Calculated properties

r²SCAN+rVV10 shifted to the HSE06 gap run on Cs2CeY2S6 [C2/m] finished: refractive index at long wavelengths = 2.15, electronic permittivity = 4.62, refractive index at 589 nm = 2.29, birefringence at long wavelengths = 0.157, birefringence at 589 nm = 0.237, onset of direct absorption at 1 per μm = 2.75 eV
DFT-r2SCAN run on Zr4InSnN2 [P-6m2, #187] finished: nearest neighbours (Zr–N) = 2.26 Å, nearest neighbours (Zr–Sn) = 3.06 Å, nearest neighbours (Zr–In) = 3.13 Å
DFT-r2SCAN run on ScPd6In [P4/mmm, #123] finished: mean Bader basin volume (Sc) = 9.8 Å³, mean Bader basin volume (Pd) = 17.0 Å³, mean Bader basin volume (In) = 14.7 Å³
r²SCAN+rVV10 run on Ba2ZnTe2F2 [P-4m2, #115] finished: bulk over shear modulus = 1.88, longitudinal sound speed = 3.74 km/s, transverse sound speed = 2.08 km/s, mean sound speed = 2.32 km/s, Debye temperature = 232 K, minimum lattice thermal conductivity = 0.50 W/(m K)
DFT-r2SCAN run on SrAu4ZnAl2 [R-3m, #166] finished: states at the Fermi level per eV per atom of its element (Sr 4d) = 0.44, states at the Fermi level per eV per atom of its element (Au 5d) = 0.084, states at the Fermi level per eV per atom of its element (Zn 3d) = 0.006, states at the Fermi level per eV per atom of its element (Al 3p) = 0.42
r²SCAN+rVV10 run on C14H10CdN2O5 [P2/c, #13] finished: nearest neighbours (H–O) = 0.98 Å, nearest neighbours (H–C) = 1.08 Å, nearest neighbours (C–O) = 1.26 Å, nearest neighbours (N–N) = 1.26 Å, nearest neighbours (C–C) = 1.38 Å, nearest neighbours (Cd–O) = 2.22 Å
r²SCAN+rVV10 run on YIn2AlSe6 [C2/c] finished: hole mass (along [10−1]) = 0.42 m_e, hole mass (at 22° from the normal to the ab plane) = 1.0 m_e, hole mass (along b) = 2.2 m_e
DFT-r2SCAN run on Y3Rh7Zn2 [R-3m, #166] finished: unscreened plasma energy of free electrons = 2.30 eV, least unscreened plasma energy over polarisations = 1.97 eV, lowest plasmon = 10.63 eV, plasmonic quality −ε1/ε2 at 633 nm = 0.31, sunlight absorbed by an opaque piece = 34 %, daylight through a 10 nm film = 19 %
DFT-r2SCAN run on LaZnIn4 [P21/m, #11] finished: states at the Fermi level per eV per atom of its element (La 5d) = 0.62, states at the Fermi level per eV per atom of its element (La 4f) = 0.17, states at the Fermi level per eV per atom of its element (Zn 3d) = 0.011, states at the Fermi level per eV per atom of its element (In 5s) = 0.096, states at the Fermi level per eV per atom of its element (In 5p) = 0.28
DFT-r2SCAN run on tricalcium uranate (Ca3UO6) [R-3, #148] finished: bulk over shear modulus = 2.39, longitudinal sound speed = 5.69 km/s, transverse sound speed = 2.95 km/s, mean sound speed = 3.30 km/s, Debye temperature = 397 K, minimum lattice thermal conductivity = 1.1 W/(m K)
DFT-r2SCAN run on Y2RuRh [P4/mmm] finished: resistivity times mean free path along worst axis = 12.2 ×10⁻¹⁶ Ω m²
r²SCAN+U run on PbCu2MnCl6 [R-3] finished: electron mass (in the ab plane) = 0.55 m_e, electron mass (along c) = 2.2 m_e
r²SCAN+rVV10 run on C16H17IO3 [P-1, #2] finished: electrons per atom (filled shells, I 5p) = 4.9, band centre from the valence band top (filled shells, I 5p) = -1.95 eV
DFT-r2SCAN run on Cu10Ge3 [P63/m, #176] finished: width of hyperbolic range = 0.00 eV, mean interband ε2 from 800 to 2500 nm = 36
DFT-r2SCAN run on Ca3AgAl3Ge2 [P-62m, #189] finished: quadrupole coupling size (Ge) = 60.4 MHz, highest NQR line (Ge) = 10.1 MHz
r²SCAN+rVV10 run on Rb2FeSe2 [Ibam] finished: field gradient Vzz (Se) = -5.49 ×10²¹ V/m², field gradient's asymmetry (Se) = 0.08